Computed values

When barium zirconium titanium oxide (Ba3ZrTi2O9) (P4mm) (+2.4% uniaxial strain along [100]) is calculated with rigid-ion Morse (force field), the average volume per atom is 13.7 Å³ per atom.
We ran r2SCAN on PbHgSeTe (R3m) and found that its average volume per atom is 30.0 Å³ per atom.